Simulation summary

* monoclinic ordered W0.25Mo0.75N [P2/m, No. 10], +1% uniaxial strain along [010]: PBE lattice constant a 4.933 Å, lattice constant b 2.886 Å, lattice constant c 5.702 Å, density 10.79 g/cm³, mean distance to the nearest neighbour 2.177 Å, shortest distance from W to its first shell of neighbours 2.171 Å